## Al4Np [#15], Zn-on-Al substitution (Zn_Al) (12-fold site), 1 of 24 replaced
MACE-MPA-0 (machine-learned potential) results
remark: not the ground state
substitution energy: 0.33 eV

## Al2CuMo5 [#115], neutral antisite Mo on the Cu sublattice (Mo_Cu), 32-atom cell, chemical potentials of the pure elements
hybrid DFT (HSE06) results
remark: doubtful: it includes the strain energy of another functional's geometry
formation energy: -1.74 eV

## Nb6O [C2/m], F substituting for O, 1 in 4
DFT (r2SCAN) results
lattice constant a: 4.896 Å
lattice constant b: 9.711 Å
lattice constant c: 4.893 Å
mean distance from the doped site to its 6 nearest neighbours: 2.265 Å
change in volume per atom: 0.543 %

## Ga12ZrSc3 [#123], neutral Ga vacancy (V_Ga) (site 2 of 5), 32-atom cell, chemical potentials of the pure elements
r2SCAN+rVV10 results
remark: doubtful
formation energy: 0.66 eV

## Al2Si2O7 [#12]
rigid-ion Morse (force field) results
remark: doubtful: it relaxed to a cell whose proportions differ from the given one's by over 8%; without LO-TO splitting
highest zone-center phonon frequency: 1079 cm-1

## ordered AlTa0.5Nb0.5O4 [#8]
DFT (r2SCAN) results
mean distance from Al to its 6 nearest neighbours: 1.911 Å

## RhFeTa4 [#124], (101) slab, 5.9-Å-thick slab
DFT (PBEsol) results
density of states within about 0.2 eV of the Fermi level: 1.116 states/eV per atom

## ordered Hg0.5Zn0.5Se [#122], (110) slab, 6.3-Å-thick slab
hybrid DFT (HSE06) results
computed band gap: 2.06 eV

## NbSiSe [#129], nanosheet, layer count 1
r2SCAN+D3(BJ) results
density of states within about 0.2 eV of the Fermi level: 0.365 states/eV per atom

## Cs2NiBrCl5 [I4mm], I substituting for Cl (site 1 of 2), 5% I
DFT (r2SCAN) results
lattice constant a: 7.455 Å
lattice constant c: 9.912 Å
mean distance from the doped site to its nearest neighbour: 2.620 Å
change in volume per atom: 1.275 %

## GaBSi4P2 [#82]
DFT (PBEsol) results
bulk modulus: 101 GPa

## Na5H4F [#12]
hybrid DFT (HSE06) results
computed smallest direct gap: 5.606 eV

## auricupride (Cu3Au), Mg-on-Cu substitution (Mg_Cu), x_Mg = 16.7%
r2SCAN+D3(BJ) results
density of states within about 0.4 eV of the Fermi level: 0.288 states/eV per atom

## ZrSrSb2O8 [#65]
DFT (PBEsol) results
bulk modulus: 161 GPa

## A15 RhCr3, Ca-on-Cr substitution (Ca_Cr), 1 of 24 replaced
DFT (PBEsol) results
remark: doubtful: the cells may differ in a second way, such as a distortion that only some of them made, so their differences needn't come from the stated change
substitution energy: 3.10 eV

## Co2TiSe3 [#11], neutral Li at an interstitial site (Li_i), 24-atom cell, chemical potentials of the pure elements
r2SCAN+rVV10 results
formation energy: -1.68 eV

## VTiO4 [#12], (001) slab, 18.5-Å-thick slab
AM05 results
work function: 5.02 eV

## ordered Ga0.25Al0.75P0.25Sb0.75 [#160]
r2SCAN+rVV10 results
formation energy: -0.25 eV/atom

## Mg3Ba2Si4 [#2], Ga-on-Si substitution (Ga_Si) (site 2 of 4), 1 of 16 replaced
DFT (r2SCAN) results
density of states within about 0.4 eV of the Fermi level: 0.228 states/eV per atom

## Al4Ga3N7 [#166]
DFT (PBEsol) results
formation energy: -0.83 eV/atom

## Al2Ga2Mn3, film, in (100) orientation,, ≈8-Å-thick layer, indices in the ordered crystal's lattice basis
DFT (r2SCAN) results
remark: doubtful
work function: 4.60 eV

## PbGe2Br6 [#166], neutral interstitial Ge (Ge_i), periodic cell with 36 atoms
r2SCAN+rVV10 results
largest shift of a host atom: 1.384 Å

## Sc3MgS [#221], Mn-on-Mg substitution (Mn_Mg), 1 of 8 replaced
hybrid DFT (HSE06) results
remark: doubtful
substitution energy: 0.34 eV

## PdRb2SSe [#44], (100) slab, 3.7-Å-thick slab
hybrid DFT (HSE06) results
ionization energy: 4.20 eV